DFT results

| Compound | Symmetry | Theory | Remark | B/G ratio | vl [km s⁻¹] | Shear wave velocity [km s⁻¹] | Average sound velocity [km s⁻¹] | θD [K] | Minimum phonon thermal conductivity [W m-1 K-1] |
|---|---|---|---|---|---|---|---|---|---|
| RhPt6Au intermetallic | P4/mmm | DFT (r2SCAN) | metallic, and in good metals electrons carry most of the heat | 3.44 | 4.15 | 1.90 | 2.14 | 256 | 0.71 |